{"compound": "a-InZnO (In:Zn = 2:1)", "system": "H atom (neighbours Zn at 1.61 Å (which has 3 O), Zn at 1.66 Å (3 O); nearest O at 2.54 and 2.55 Å) at an O vacancy holding one H (charge 0; as H on metal; the missing O was bonded to 2 In and 2 Zn; nearest metals Zn at 1.8 Å, Zn at 2.1 Å, In at 2.5 Å, In at 2.8 Å and In at 3.1 Å)", "method": "LAK on r2SCAN geometries", "remark": "not checked against measurements; a learned potential made the glass; it may ionize in a larger cell; this form is never the stable one in HSE06", "¹H Fermi contact hyperfine coupling [MHz]": 36.2, "principal value of A(¹H) with the smallest magnitude [MHz]": 34.0, "principal hyperfine parameter Aii of ¹H (second largest in magnitude) [MHz]": 34.3, "principal value of A(¹H) with the largest magnitude [MHz]": 40.2}
{"compound": "tetragonal (P42/nmc) Hf0.5Zr0.5O2 with Lu on 6.25% of the cation sites and compensating vacancies on 1.56% of the O sites", "system": "clamped to the polar phase's (111) plane at -2% biaxial strain, in its own lowest orientation, one quasi-random Hf15Zr15Lu2O63 cell", "method": "DFT (LDA)", "remark": "the same calculation in r2SCAN+rVV10 missed its lab check; the tetragonal cell is distorted, and is tetragonal only on average", "energy relative to the polar o-phase (Pca2_1) film [meV per formula unit]": -10.1}
{"compound": "an N dangling bond (backed by two Ga and one Al) with added F near the interface of SiO2 on the polar faces of Al0.25Ga0.75N", "system": "1.1 Å into the Al0.25Ga0.75N from interface 2, the N face, (000-1), of Al0.25Ga0.75N against SiO2", "method": "DFT-r2SCAN", "remark": "one site in one model; the site was built around H, so may be tight; a lower structure may be missing; not checked against measurements", "F dissociation energy to an interstitial site 4.8 Å into Al₀.₂₅Ga₀.₇₅N, EF at EV of Al₀.₂₅Ga₀.₇₅N (positive if bound) [eV]": 2.39}
{"compound": "Cu(hfac)(vtms) adsorbed on Al-terminated θ-CuAl2(001) precovered with 5.5 C2H5 per nm²", "system": "1.83 nm² cell, hfac: hexafluoroacetylacetonate, vtms: vinyltrimethylsilane, SiC5H12", "method": "rev-vdW-DF2", "remark": "this method missed its lab check on clean surfaces; the surface itself rearranges; it may split as it lands; it binds differently on the clean surface", "adsorption energy penalty vs. the clean surface (positive = weaker binding) [eV]": 2.51}
{"compound": "single As vacancy near where HfO₂ meets the Ga-terminated (001) face of GaAs", "system": "GaAs side of interface 1 (upper cation-terminated (001) face, against HfO₂), 1.8 Å deep, coordinated by 4 Ga", "method": "DFT-HSE06", "remark": "one site in one model; one charge is only metastable; includes a wider rearrangement of the stack; not converged with the cell's size; this method missed its lab check; includes rebonding", "trap energy ET − Ev in GaAs band-edge reference, vertical transition -1 → -2 [eV]": 1.92, "lattice relaxation energy following the vertical -1 → -2 transition [eV]": 0.22, "trap energy ET − Ev in GaAs band-edge reference, vertical transition -2 → -1 [eV]": 1.17, "lattice relaxation energy following the vertical -2 → -1 transition [eV]": 0.53, "ΔQ between the relaxed geometries of charge states -1 and -2 [amu^½ Å]": 19.0}
{"compound": "bare Rh(111)", "system": "band of the umbrella of CH3 bonded to Al (one mode per cell) at the reacting site after the step AlMe3 → AlMe2* + Me*, 1.0 nm² cell", "method": "DFT-PBEsol", "remark": "such values missed their lab check in r2SCAN+rVV10; the product may have lower forms", "harmonic vibrational frequency [cm⁻¹]": 1138}
{"compound": "reaction Ni(dmap)2(g) + 3/2 [Al(CH3)2Cl]2(g) → NiAl(s) + 1/2 Al(dmap)(CH3)2(g) + 3/2 Al(dmap)Cl2(g) + 5 CH3(g)", "system": "dmap: 1-dimethylamino-2-propoxide", "method": "RPBE//rev-vdW-DF2", "remark": "this method missed its lab check, putting depositions too far uphill", "E_elec(products) − E_elec(reactants) [eV]": 4.72, "reaction free energy at 200 °C with each gas at 1 bar [eV]": 1.11, "reaction free energy at 300 °C with each gas at 1 bar [eV]": 0.46, "reaction free energy at 400 °C with each gas at 1 bar [eV]": -0.18}
{"compound": "CoSi2", "space_group": "Fm-3m", "system": "(211) surface, fluorite-type structure, 16.3 Å slab, relaxed in the 1×1 cell, cut between atomic planes 1.08 Å apart, with Co and Si outermost on both sides, for the Si atom 0.78 Å below the outermost atom", "method": "DFT-r2SCAN", "outward displacement from the ideal bulk position [Å]": 0.08, "displacement parallel to the surface from the ideal bulk site [Å]": 0.36, "Bader effective charge Q [e]": 0.10, "closest Si-Co contact [Å]": 2.227}